Calculations on an S atom (in C2H5S; bonded to C, and to Al of the surface) of reacted EtSH (split into C2H5S (on Al) and H (on O)) on Al2O3 (amorphous, bare surface) (coverage 0.90 × 10¹⁴ cm⁻²) with r²SCAN ΔSCF on r²SCAN+rVV10 geometries (remark: its lab check passed, but had no case like this; one small patch, and a learned potential made the glass; other products may be lower) yield a binding energy Eb of the sulfur 2p3/2 level with respect to the vacuum level of the surface without adsorbates (calibrated to one measured line) of 166.98 eV.